r²SCAN gives the Σ27 (115)[1-10] symmetric tilt grain boundary in bcc W a radius of the largest interstitial hole, to the nearest nucleus of 2.30 Å.
r²SCAN gives an asymmetric Σ5 (430)/(100) [001] tilt boundary in fcc aluminum a radius of the largest interstitial hole, to the nearest nucleus of 2.30 Å.